When Cr2MnS4 (Fd-3m) is measured, the saturation moment per atom is 0.181 μB (spinel, 4.2 K, at 10 kOe). At the r²SCAN level, joegoldsteinite (Cr2MnS4) (remark: not the ground state) shows a net magnetic moment of 1.57 μB per atom.